First-principles data

Pb2SnBr6 [R-3m, no. 166], Sn-site Ga (Ga_{Sn}), 1 out of 4 by DFT-LDA (remark: doubtful: the moment doesn't fit the electron count, so bands are partly filled on this k-mesh) → net μ_spin per cell 0.778 μ_B, max. atomic spin moment ms 0.253 μ_B
ordered In0.75Al0.25As0.5Sb0.5 [C2, no. 5] by HSE06 hybrid DFT → calculated largest gap near EF 0.604 eV, calculated energy separation between the highest filled and lowest empty states 0.604 eV
Bi2InSb3Te9 [P3m1, no. 156], neutral interstitial F (F_{i}), 45-atom simulation cell, with respect to the elemental phases by rVV10 → formation enthalpy -2.34 eV
(010) GaAl2As2Sb surface [Imm2, no. 44], 6.2 Å thick by DFT-LDA (remark: doubtful: it includes the strain energy of another functional's geometry) → surface energy 0.92 J/m^2